Computed values

NiFe4 in #69 / DFT (r2SCAN) / magnetization M 2.29 μ_B/atom; vs experiment: Fe0.8Ni0.2 (alloy): saturation moment per atom = 2.22 μB
AlGa8 in #139 / DFT (r2SCAN) / ΔHf 0.15 eV per atom
Zn11Sm3 in #71 / DFT (r2SCAN) / volume 18.0 Å³/atom
AgTeSe3 in C2/m / r2SCAN+rVV10 / Ag 4d PDOS at EF (states/eV/Ag atom) 0.084 / Te 5s PDOS at EF (states/eV/Te atom) 0.017 / Te 5p PDOS at EF (states/eV/Te atom) 0.21 / Se 4p PDOS at EF (states/eV/Se atom) 0.30
TaWSe4 in Pm / hybrid DFT (HSE06) / magnitude of the largest W magnetic moment within atomic spheres 0.28 μB
SrRhO2 in Cmcm / hybrid DFT (HSE06) / theoretical band gap 0.00 eV
Hg(OH)F in P212121 / DFT (r2SCAN) / 5d orbital population per Hg atom (occupied states) 9.8 / Hg 5d-band center vs. VBM (occupied states) -4.61 eV / 2p orbital population per O atom (occupied states) 5.1 / O 2p-band center vs. VBM (occupied states) -3.59 eV / 1s orbital population per H atom (occupied states) 0.3 / H 1s-band center vs. VBM (occupied states) -6.28 eV
SnNa2GeBr6 in #146 / r2SCAN+rVV10 / tin electric field gradient (Vzz) -7.07 ×10²¹ V/m² / asymmetry parameter η of the Sn EFG tensor 0.00 / germanium electric field gradient (Vzz) -3.84 ×10²¹ V/m² / asymmetry parameter η of the Ge EFG tensor 0.00 / magnitude of the Ge quadrupole coupling constant 18.2 MHz / highest pure quadrupole resonance frequency of germanium 3.03 MHz
Al3Ag6La2 in #189 / DFT (r2SCAN) / magnitude of the Al quadrupole coupling constant 2.00 MHz / highest pure quadrupole resonance frequency of aluminum 0.596 MHz
SnBi2Se4 in #166 / r2SCAN+rVV10 / C11 86.2 GPa / C12 24.7 GPa / C13 23.0 GPa / C33 42.0 GPa / C44 23.5 GPa / C14 11.7 GPa
celestite (SrSO4) / DFT (r2SCAN) / 3p orbital population per S atom (occupied states) 1.2 / S 3p-band center vs. VBM (occupied states) -5.90 eV / 2p orbital population per O atom (occupied states) 4.9 / O 2p-band center vs. VBM (occupied states) -2.63 eV
Pd2Mg9Sr in #141 / DFT (r2SCAN) / magnitude of the Pd quadrupole coupling constant 33.0 MHz / highest pure quadrupole resonance frequency of palladium 9.87 MHz
zinc-blende BiGa / r2SCAN+rVV10 / ΔHf 0.01 eV per atom
vacancy-ordered double perovskite PdCs2Br6 / r2SCAN+rVV10 / 5p orbital population per Cs atom (occupied states) 6.0 / Cs 5p-band center vs. VBM (occupied states) -6.35 eV / 4d orbital population per Pd atom (occupied states) 8.5 / Pd 4d-band center vs. VBM (occupied states) -3.44 eV / 4p orbital population per Br atom (occupied states) 5.4 / Br 4p-band center vs. VBM (occupied states) -1.40 eV
ScAgZn14 in Amm2 / DFT (r2SCAN) / volume 15.2 Å³/atom
MoV in #74 / DFT (r2SCAN) / vanadium electric field gradient (Vzz) -0.50 ×10²¹ V/m² / asymmetry parameter η of the V EFG tensor 0.15 / magnitude of the V quadrupole coupling constant 0.627 MHz / highest pure quadrupole resonance frequency of vanadium 0.134 MHz / molybdenum electric field gradient (Vzz) 1.35 ×10²¹ V/m² / asymmetry parameter η of the Mo EFG tensor 0.95
Ca2PdGe3 in Fmmm / DFT (r2SCAN) / palladium electric field gradient (Vzz) 11.4 ×10²¹ V/m² / asymmetry parameter η of the Pd EFG tensor 0.04 / magnitude of the Pd quadrupole coupling constant 182 MHz / highest pure quadrupole resonance frequency of palladium 54.6 MHz
ZrRb4O4 in #2 / DFT (r2SCAN) / mean Rb Bader volume 27.1 Å^3 / mean Zr Bader volume 13.4 Å^3 / mean O Bader volume 20.7 Å^3
Cr2AlTl2Te6 in #12 / r2SCAN+rVV10 / Tl 6s PDOS at EF (states/eV/Tl atom) 0.14 / Tl 6p PDOS at EF (states/eV/Tl atom) 0.044 / Al 3p PDOS at EF (states/eV/Al atom) 0.088 / Cr 3d PDOS at EF (states/eV/Cr atom) 0.14 / Te 5s PDOS at EF (states/eV/Te atom) 0.005 / Te 5p PDOS at EF (states/eV/Te atom) 0.45
Zr2RhGe in Pmc21 / DFT (r2SCAN) / absorptive part ε2 of the interband dielectric function averaged from 800 to 2500 nm 39
AuNaTe in #194 / r2SCAN+rVV10 / Au–Te nearest-neighbor distance 2.69 angstrom / Na–Au nearest-neighbor distance 3.38 angstrom
SrFe2F6 in C2/m / hybrid DFT (HSE06) / magnitude of the largest Fe magnetic moment within atomic spheres 3.46 μB
SrCa2CdF8 in Pmmm / DFT (r2SCAN) / effective mass of electrons along the crystallographic a axis 0.62 m₀ / electron effective mass me* along the b direction 0.64 m₀ / electron effective mass along c 0.80 m₀
Al2LiRbCl8 in #148 / r2SCAN+rVV10 / mean Rb Bader volume 28.6 Å^3 / mean Li Bader volume 3.8 Å^3 / mean Al Bader volume 4.5 Å^3 / mean Cl Bader volume 32.2 Å^3